Computed values

According to r2SCAN+rVV10, a Ti atom (bonded to 4 O, and to 2 Ni of the surface) of intact adsorbed Ti(OMe)4 on clean NiSi(010) slab (Miller indices referred to the Pnma cell with b shortest) (surface coverage 0.89 nm⁻²) (remark: the thin slab distorts; the surface is metastable, as it has a lower form; partly dissociated, with a bond stretched by over 18%) has a min. Ti-O bond distance of 1.77 Å, a largest bonded Ti–O distance of 2.21 Å, a shortest Ti–Ni bond length to the surface of 2.36 Å, a maximum bond length r_max(Ti–Ni_surf) of 3.23 Å and a Δz above the uppermost heavy atom of the adsorbate-free surface of 1.6 Å.

According to r2SCAN+rVV10, a surface Ti atom (bonded to 5 O, and to O of the adsorbate; 0.7 Å below the adsorbate-free surface's top heavy atom) beside intact adsorbed acetic acid on bare TiO2 anatase (101) surface (surface coverage 0.86 nm⁻²) has a min. Ti-O bond distance of 1.82 Å, a largest bonded Ti–O distance of 2.09 Å and an interatomic distance of the Ti-O bond (substrate to adsorbate) of 2.09 Å.